Computed values

| Crystal | Symmetry | Case | Method | Result |
|---|---|---|---|---|
| AlGa3P2Sb2 | No. 160 | (11-20)-oriented surface, slab thickness = 10.2 Å | BEEF-vdW | electron affinity 4.38 eV |
| Ga4S2SeTe | No. 6 | - | r2SCAN+D3(BJ) | hole mass (harmonic mean over directions) 0.410 m_e |
| Al4MoNbPt2 | No. 25 | neutral Al vacancy defect (site 4 of 4), supercell of 32 atoms | HSE06 hybrid DFT | density of states within about 0.4 eV of the Fermi level 0.461 states/eV per atom |
| O7P2Sr2 | No. 12 | (110)-oriented surface, slab thickness = 17.0 Å | vdW-DF-C09 | theoretical band gap 4.49 eV |